First-principles data

Crystal, Case, Theory, Remark, Result
"substrate-free Hf0.5Zr0.5O2 film with a thickness of 4 cation layers, cut parallel to the (100) plane of the polar Pca21 crystal", "spontaneous polarization along c, Hf and Zr on alternating atomic planes, 2:1 F-for-O exchange, 2 O replaced per 26 Å² of each surface", r2SCAN+rVV10, not checked against measurements, mean bond length of F bound to 1 cation (at the polarization's negative face) 1.89 Å; mean Bader charge of F bound to 1 cation (at the polarization's negative face) -0.65 e; mean bond distance from F to its 2 nearest-neighbor cations at the surface the polarization points away from 2.10 Å; average partial charge (Bader) of F with cation coordination number 2 at the negative polar surface -0.74 e; mean bond distance from O to its 3 nearest-neighbor cations at the surface the polarization points away from 2.12 Å; average partial charge (Bader) of O with cation coordination number 3 at the negative polar surface -1.33 e
"substrate-free ZrO2 film with a thickness of 3 cation layers, cut parallel to the (111) plane of the polar Pca21 crystal", "Ps along c, 1 × (F⁻ adsorbed on the + face, F replacing O on the − face) per cell of area 46 Å²", r2SCAN+rVV10, not checked against measurements, mean bond length of F bound to 1 cation (at the polarization's positive face) 1.97 Å; mean Bader charge of F bound to 1 cation (at the polarization's positive face) -0.75 e; ⟨dM–O⟩ for μ_2-O at the positive polar surface 2.00 Å; average net atomic charge (Bader) of oxygen with 2 cation neighbors at the polarization's positive face -1.25 e; ⟨dM–O⟩ for μ_3-O at the positive polar surface 2.17 Å; average net atomic charge (Bader) of oxygen with 3 cation neighbors at the polarization's positive face -1.33 e
"substrate-free HfO2 film with a thickness of 6 cation layers, cut parallel to the (001) plane of the polar Pca21 crystal", "[001] polar axis, 1×2 in-plane cell, 1 F⁻ per 52 Å² cell added to the positive side, each paired with one F replacing O on the negative side", r2SCAN+rVV10, not checked against measurements, mean bond length of F bound to 1 cation (at the polarization's negative face) 1.99 Å; mean Bader charge of F bound to 1 cation (at the polarization's negative face) -0.76 e; mean bond distance from O to its 2 nearest-neighbor cations at the surface the polarization points away from 1.98 Å; average partial charge (Bader) of O with cation coordination number 2 at the negative polar surface -1.23 e; mean bond distance from O to its 3 nearest-neighbor cations at the surface the polarization points away from 2.13 Å; average partial charge (Bader) of O with cation coordination number 3 at the negative polar surface -1.32 e